Simulation summary

formula	symmetry	functional	remark	heat of formation [eV per atom]
monoclinic TaWC	Cm	r2SCAN	-	-0.4
In2Ga2Al3P7	R3m	OFR2	doubtful: it includes the strain energy of another functional's geometry	-0.5
cubic MnPb4	Im-3m	r2SCAN	-	0.1
orthorhombic MgSn3O4	Amm2	LDA	doubtful: it includes the strain energy of another functional's geometry	-1.8
rhombohedral LaCuAs2	R-3m	LDA	doubtful: it includes the strain energy of another functional's geometry	-0.6
cubic ScCu4Sn	F-43m	LDA	-	-0.2
Mg2Zn3S2Se3	R3m	r2SCAN	-	-1.1
tetragonal V2Ni4Al3Ga3	I4/mmm	PET-OMat-S (machine-learned potential)	-	-0.4